Simulation summary

- substrate-free ZrO$_{2}$ film with a thickness of 6 cation layers, cut parallel to the (100) plane of the polar Pca21 crystal, polar axis ∥ c, 2 O removed and 2 NH put in instead at each surface of a 26 Å² cell: r2SCAN+rVV10 (remark: not checked against measurements; sensitive to the arrangement of H) vacuum-level difference ΔE$_{vac}$ between the two sides (absolute value) 0.00 eV, IP − IP_bare (each from the bulk valence band edge and averaged over both faces) -1.85 eV
- isolated slab with 6 metal-atom layers built from bulk P21/c Hf$_{0.5}$Zr$_{0.5}$O$_{2}$ in the (001) orientation, hafnium and zirconium occupying alternate planes, 1 HCl added to each face of the 27 Å² cell: HSE06 on r2SCAN+rVV10 geometries (remark: not checked against measurements; sensitive to the arrangement of H) vacuum-level difference ΔE$_{vac}$ between the two sides (absolute value) 0.70 eV, IP − IP_bare (each from the bulk valence band edge and averaged over both faces) 0.14 eV
- Pbcn HfO$_{2}$ (001) slab in vacuum (6 cation layers), hkl in the 4.9 × 5.7 × 5.2 Å cell setting, 1 H$_{2}$O/28 Å² adsorbed on each face: HSE06 on r2SCAN+rVV10 geometries (remark: not checked against measurements; sensitive to the arrangement of H) vacuum-level difference ΔE$_{vac}$ between the two sides (absolute value) 0.01 eV, IP − IP_bare (each from the bulk valence band edge and averaged over both faces) -0.89 eV